crystal, space group, system, method, result
cubic dizirconium carbide, Fd-3m, -, r²SCAN, V/N 17.5 A^3/atom
niobium subnitride, I41/amd, -, PBEsol, shear modulus of elasticity 115 GPa; modulus of elasticity in tension 298 GPa
LiSc4B4O2N, P-3m1, -, PBEsol, formation enthalpy -1.79 eV per atom
TaNb6Al, I4/mmm, -, r²SCAN, r2SCAN superconducting gap anisotropy on the Fermi surface 20 %; r2SCAN superconducting coherence length in the clean limit 27 nm; clean-limit London penetration depth (r2SCAN) 52 nm; λ⟨ω²⟩ (r2SCAN) 296 meV²; r2SCAN logarithmically averaged phonon energy ħω_log 15.0 meV; defect-free depairing current density j_dp 138 MA/cm²
K3Ba4Sb3O, Cmcm, -, r²SCAN, V/N 38.4 A^3/atom
TaMoRe2, Fm-3m, (331) surface, r²SCAN, work function φ 4.42 eV
ZnGaON, Pmc21, -, r²SCAN, "r2SCAN-BTE κ_l ∥ a at 300 K 43.23 W/(m K); BTE-calculated b-direction phonon thermal conductivity κ_ph at 300 K in r2SCAN 32.28 W/(m K); lattice contribution to the c-axis thermal conductivity at 300 K from Boltzmann transport theory at the r2SCAN level 39.21 W/(m K); MFP below which phonons contribute 50% of κ_lat at 300 K (r²SCAN, BTE) 218.8 nm; average lattice thermal conductivity κ_L at 300 K without isotope scattering (Boltzmann transport equation, r2SCAN) 39.95 W/(m K); four-phonon scattering fraction for heat-carrying modes at 300 K from the Boltzmann transport equation with r2SCAN 6.9 %"
Ti2NbGaH, P4/mmm, -, r²SCAN, magnetic moment 0.07 μB/atom